Task: estimate the HSE06 on r2SCAN geometries result for the I2-type BSF on (0001) in gallium mononitride (GaN) (P6_3mc, #186) (3% out-of-plane tensile strain, with work against the resulting constant stress counted in the energy).
Answer: step in an electron's potential energy across the fault (going towards the cation face) -0.144 eV

Q: What does HSE06 on r2SCAN geometries give for a Zn atom (bonded to 4 O; 3.12 Å from the defect) at interstitial H (charge -1; as H on metal; nearest metals Zn at 1.8 Å, In at 1.9 Å, In at 2.8 Å, Zn at 3.1 Å and Ga at 3.3 Å) in amorphous In-Ga-Zn oxide (In:Ga:Zn = 3:1:2) (remark: such values missed their lab check; a learned potential made the glass; usually not the lowest form at this charge)?
A: The quadrupole coupling C_Q of ⁶⁷Zn is -16.1 MHz.

Task: estimate the LAK on r2SCAN geometries result for a Zn atom (bonded to 4 O; 3.86 Å from the defect) at an O vacancy (charge 0; the missing O was bonded to 2 In and 1 Zn; nearest metals Zn at 1.7 Å, In at 1.7 Å, In at 2.1 Å, In at 3.2 Å and In at 3.4 Å) in amorphous In-Zn oxide (In:Zn = 1:1) (remark: such values missed their lab check; a learned potential made the glass).
Answer: quadrupole coupling C_Q of ⁶⁷Zn 32.1 MHz

Q: What does r2SCAN+rVV10 give for a polar Pca2_1 Hf0.5Zr0.5O2(001) slab between the (110) faces of two tungsten electrodes shorted together (8 cation planes thick, ordered alloy, bcc W strained to fit the film, abrupt single-domain model, polarization counted from cubic fluorite, with 1 O added for each outermost cation at its top interface, polarized away from the top interface, planes counted from the interface that the polarization points away from) (remark: not checked against measurements)?
A: The out-of-plane polar cation-anion offset in cation plane 7 is 0.30 Å.

Task: estimate the HSE result for interstitial As in B-Nb2O5 (C2/c) (remark: a lower state may be missing; the host's gap is unsure; this method missed its lab check).
Answer: transition level above valence band (+3/+2) 3.61 eV, transition level below conduction band (+3/+2) 0.56 eV, transition level above valence band (+2/-1) 3.62 eV and transition level below conduction band (+2/-1) 0.55 eV

Task: estimate the r2SCAN+rVV10 result for CoCp2 adsorbed on a free sheet of graphene (non-dissociative adsorption, θ = 0.77 nm⁻²) (remark: not checked against measurements).
Answer: adsorption energy (negative if bound) -0.57 eV

Q: What does B3LYP-D4/C-PCM give for the first transition state in the aqueous cleavage of the Zr-O bond of Zr(OH)3-OSi(OH)3 (a cluster model of a silicate of Zr) by HF2⁻ (3 further explicit waters, etchant at 1 mol/L, a path on which the metal first binds the new group; at this point: Zr-F forms)?
A: The Zr-O distance (bond to the leaving group) is 2.039 Å, the magnitude of the imaginary frequency is 84 cm-1, the Zr-F distance (forming bond) is 2.861 Å and the angle between the forming bond and the bond to the leaving group is 75 degrees.

Q: What does GGA-PBEsol give for the 180-degree domain wall lying in (010) in ferroelectric Pca21 HfO2 (with the tetragonal pattern reversed and the polar layers shifted by half a cell, strained across the polar axis by 0% along a and +1.5% along b) (remark: not checked against measurements; the cell's two walls differ; a lower form on the path isn't counted)?
A: The wall energy is 387.4 mJ/m².

Task: estimate the ωB97M-V//ωB97X-D3(BJ) result for the gas-phase dissociation GaI⁻ → Ga⁻ + I (remark: not checked against measurements; an atom's spin-orbit lowering may be too small).
Answer: dissociation energy at 0 K 3.65 eV

Task: estimate the rev-vdW-DF2 result for O atom adsorbed on Rh(111) at an O precoverage of 5.1 nm⁻² (periodic surface cell of 1.57 square nanometres) (remark: this method missed its lab check on clean surfaces; the clean surface's cell may differ in width).
Answer: change in adsorption energy from the clean surface (positive if weaker) 0.53 eV

Q: What does rev-vdW-DF2 on r2SCAN+rVV10 geometries give for a single Pb adatom on free-standing graphene containing a reconstructed V2(555-777) divacancy (remark: the same calculation in r2SCAN+rVV10 missed its lab check)?
A: The binding energy (at its deepest site, against the free atom, positive if bound) is 2.22 eV, the energy relative to the free atom (at the transition state for passing through) is 6.38 eV, the energy relative to an adatom on the pristine sheet (at its deepest site) is -1.76 eV and the energy relative to an adatom on the pristine sheet (at the transition state for passing through) is 6.85 eV.

Task: estimate the scalar-relativistic r2SCAN result for an isolated neutral Zr–Sb atom pair (lowest-energy electronic solution found).
Answer: energy of the next electron configuration found above the lowest (2 Å apart) 0.15 eV, energy of the next electron configuration found above the lowest (2.2 Å apart) 0.28 eV and energy of the next electron configuration found above the lowest (2.4 Å apart) 0.17 eV

Q: What does ωB97M-V/SMD//B3LYP-D4 with 12 explicit outer waters give for [Zn(C2H2O2S)(H2O)4](aq) (octahedral, singlet, ligand bound by 1 carboxyl O and 1 thiol S; ligand, in any protonation state: thioglycolate)?
A: The total intrinsic atomic orbital charge on the outer waters is 0.03 e.

Task: estimate the rev-vdW-DF2 result for cyclic CH(SiI2)CHCHCHCH adsorbed on the Si-terminated TiSi(210) surface (lattice parameters b < c < a) (remark: some starts fell apart, so it may be short-lived).
Answer: shortest bond from adsorbate I to surface Ti 2.94 Å, shortest bond from adsorbate Si to surface Ti 2.46 Å, shortest bond from adsorbate Si to surface Si 2.73 Å, shortest bond from adsorbate C to surface Si 1.98 Å, shortest bond from adsorbate C to surface Ti 2.37 Å and longest I-Si bond length within the adsorbate 2.84 Å

Task: estimate the transition-state theory on rev-vdW-DF2//r2SCAN+rVV10 result for the reaction O-H* + Hf(NMe2)4 → O-Hf(NMe2)3* + HNMe2 (Hf(NMe2)4 = tetrakis(dimethylamido)hafnium) at a full inhibitor layer of acetic acid (bound by AcOH + OH* → C2H3O2* + H2O; 3.4 per nm²), less one molecule per cell, on amorphous WO3 slab with a surface OH density of 4.1 per nm², modeling the native oxide on tungsten (at a gas pressure of 10 Pa, in a 1.46 nm² simulation cell) (remark: not checked against measurements; from a constrained structure, not a true saddle; its electronic state is in doubt; may be too low, as electrons probably enter the slab's coarsely sampled conduction band; one patch of a glass that a learned potential made; the constraint may raise the top; with estimated vibrations).
Answer: log10 of the net rate per site in s⁻¹, ignoring competing reactions (150 °C) -0.2, log10 of the net rate per site in s⁻¹, ignoring competing reactions (250 °C) -1.2 and log10 of the net rate per site in s⁻¹, ignoring competing reactions (350 °C) -1.8

Task: estimate the HSE06 ΔSCF on r2SCAN geometries result for Mo at the Si position in 4H-carborundum (4H polytype, charge +2, on the Si site with 4 C at 1.89 to 1.90 Å, atom: Si with 4 C at 1.87 to 1.94 Å, 3.1 Å from the defect) (remark: such values missed their lab check; the frozen core may make Si's shifts 10 to 20% too large).
Answer: core-level Si 2p binding-energy shift (relative to the same site in the perfect crystal) 0.96 eV and core-level Si 2p binding-energy shift (relative to the mean over Si's sites in the perfect crystal) 0.94 eV

Q: What does GGA-PBEsol give for orthorhombic Pca2₁ ZrO2 ((001) film, -2% biaxial strain, homogeneous switching with exchange of the polar and spacer layers) (remark: not checked against measurements)?
A: The switching barrier is 43.5 meV per formula unit and the spontaneous polarization (half the charge switched along c) is 61.0 μC/cm².

Q: What does HSE give for N on O's site in rutile SnO2 (P42/mnm) (in its lowest form at each charge) (remark: not checked against measurements)?
A: The change in formation energy at a hydrostatic volume change of -1.5% (charge -1, Fermi level at the valence band top) is 69 meV, the change in formation energy at a hydrostatic volume change of +1.5% (charge -1, Fermi level at the valence band top) is -68 meV, the change in formation energy at -2% biaxial strain in the (001) plane (charge -1, Fermi level at the valence band top) is 116 meV, the change in formation energy at +2% biaxial strain in the (001) plane (charge -1, Fermi level at the valence band top) is -103 meV, the change in formation energy at -1% strain under uniaxial stress along [100] (charge -1, Fermi level at the valence band top) is 14 meV and the change in formation energy at +1% strain under uniaxial stress along [100] (charge -1, Fermi level at the valence band top) is -10 meV.

Q: What does RPBE ΔSCF on r2SCAN+rVV10 geometries give for a surface Si atom (bonded to 2 Si and 3 Ti, and to F of the adsorbate; 0.1 Å below the adsorbate-free surface's top heavy atom) beside reacted WF6 (split into F4W (on Si and Ti), F (on Si and Ti) and F (on Ti)) on bare (001) surface of C54-TiSi2 (adsorbed at an areal density of 0.64/nm²) (remark: its lab check passed, but had no case like this; the thin slab distorts; the surface is metastable, as it has a lower form; other products may be lower)?
A: The core-level Si 2p3/2 binding energy (from the Fermi level, calibrated to one measured line) is 100.18 eV and the core-level Si 2p3/2 binding-energy shift (relative to the substrate's own line) is 1.11 eV.

Task: estimate the r²SCAN result for a complex of an interstitial H atom and P at the S position in molybdenite (moly disulfide) (P6_3/mmc, #194) (2H polytype, at the measured lattice, charge 0, C3v symmetry, atom: the defect's H, with 1 P as neighbours).
Answer: single-atom (Einstein) wavenumber (stiffest axis, with all other atoms held) 2446 cm-1, single-atom (Einstein) wavenumber (middle axis, with all other atoms held) 572 cm-1 and single-atom (Einstein) wavenumber (softest axis, with all other atoms held) 570 cm-1

Q: What does HISS give for an O vacancy near the interface of HfO2/SiO2 on Si(001) (0.3 Å into the Si from interface 1, the upper (001) face of Si against SiO2, total charge 0, reaction: Si-Si + H2O → Si-OH + H-Si) (remark: one path at one site in one model; not checked against measurements)?
A: The energy of the initial state relative to the neutral site alone and H2O in the gas is -1.57 eV, the energy of the transition state relative to the neutral site alone and H2O in the gas is 1.97 eV and the energy of the final state relative to the neutral site alone and H2O in the gas is 0.12 eV.

Task: estimate the r2SCAN+rVV10 result for the reaction Al-N + HCl → Al-Cl + H-N of one molecule with one Al-N bond in AlN in the amorphous state (at one 1.9 Å bond picked as typical, with the attacked Al bonded to 4 N, and the leaving N to 4 Al at angles of 112°, 116° and 121° to the bond, before the molecule comes) (remark: a learned potential made the glass).
Answer: Bader charge of the attacked Al 2.41 e and Bader charge of the leaving N -2.40 e

Task: estimate the r²SCAN result for an O atom (bonded to 1 In, 1 Ga and 1 Zn; 2.57 Å from the defect) at interstitial H (charge -1; as a hydroxyl; nearest metals Zn at 2.5 Å, In at 2.7 Å, In at 2.7 Å, Zn at 3.1 Å and In at 3.3 Å) in low-density amorphous structure of InGaZnO4 at 5.24 grams per cubic centimetre (remark: not checked against measurements; a learned potential made the glass; it may ionize in a larger cell; metals trap two of the electrons, and in HSE06 such forms are almost never as stable as charge +1; includes a lasting rearrangement of the glass; without the cell's charged background, about 0.2 eV higher per unit of positive charge; with the core hole its sign may differ).
Answer: initial-state O 1s binding-energy shift (relative to its element's mean in the defect-free film) 0.00 eV and initial-state O 1s binding-energy shift (relative to the same atom without the defect) 0.20 eV

Q: What does HSE give for C14 Laves phase KAu2 (P63/mmc) (r2SCAN structure)?
A: The mean Fermi velocity is 10.7 ×10⁵ m/s.

Q: What does r2SCAN+rVV10 give for ZnO:Mg (41.7 cat%), layered hexagonal structure with the layers fixed flat (zero stress, one Zn28Mg20O48 special quasirandom structure (SQS))?
A: The mean Bader charge of Zn is 1.30 e, the mean Bader charge of Mg is 1.74 e and the mean Bader charge of O is -1.48 e.

Task: estimate the r2SCAN+rVV10//rev-vdW-DF2 result for a (10-11) slab of niobium disilicide (NbSi2) (P6_422, #181) (outer planes as cut: Si/NbSi/Nb/NbSi at depths of 0.0/0.5/1.1/1.7 Å) (remark: not checked against measurements).
Answer: surface energy (at mid-range chemical potentials) 2.41 J/m²

Q: What does LDA give for wurtzite GaN co-doped with Mg (16.7% of cation sites) and Ta (8.33% of cation sites) (fully relaxed, single Ga36Mg8Ta4N48 SQS, single domain) (remark: not checked against measurements)?
A: The elastic constant C11 is 309 GPa, the elastic constant C12 is 131 GPa, the elastic constant C13 is 106 GPa, the elastic constant C33 is 312 GPa and the elastic constant C44 is 80 GPa.

Task: estimate the a collision-limit estimate on ωB97M-V//PBE0-D3(BJ) with Lindemann falloff result for the gas-phase reaction Al(CH3CH(CH2)CH3)2Cp → Al(CH3CH(CH2)CH3)2 + Cp (remark: not checked against measurements).
Answer: log10 of an upper bound on the rate constant in s⁻¹ (300 °C, in 100 Pa of N2) -11.9

Task: estimate the GGA-PBEsol result for Pca2₁ HfO2 with 3.12% Ba on cation sites, compensated by vacancies on 1.56% of O sites (unstressed, one Hf31BaO63 SQS, uniform polarization inversion, polar → tetragonal → reversed polar) (remark: the same calculation in r2SCAN+rVV10 missed its lab check; real films switch at far lower fields).
Answer: intrinsic coercive field from the path's steepest slope (forward) 15.1 MV/cm and intrinsic coercive field from the path's steepest slope (backward) 9.1 MV/cm

Q: What does ωB97M-V//r2SCAN+rVV10 give for clean p(2×2) Si(100) with tilted (buckled) surface dimers and adsorbed Si2Cl6 (coverage 0.85 per nm², reacted: split into Si2Cl5 (on Si) and Cl (on Si), 1 Si-Cl bond opened) (remark: the same calculation in r2SCAN+rVV10 missed its lab check; other products may be lower)?
A: The reactive adsorption energy from the gas (negative if exothermic) is -3.05 eV.

Q: What does BEEF-vdW on rev-vdW-DF2 geometries give for an ordered monolayer of the carboxylic acid C12H24O2 (R-COOH → RCOO* + ½ H2, R = undecyl) on unmodified cobalt (0001) (4.76 molecules/nm², 1 per cell) (remark: not checked against measurements)?
A: The reaction energy per molecule (from the uncoated surface and the gas, negative if favourable) is -1.48 eV and the work function of the uncoated surface is 5.14 eV.

Task: estimate the scalar-relativistic r2SCAN result for an isolated neutral Ar–Sr atom pair (lowest state identified, negative values mean the strontium end is negative).
Answer: dipole moment (0.25 Å apart) 1.65 D, dipole moment (0.3 Å apart) 0.76 D, dipole moment (0.35 Å apart) -0.02 D, dipole moment (0.4 Å apart) 0.26 D, dipole moment (0.45 Å apart) 0.11 D and dipole moment (0.5 Å apart) 0.55 D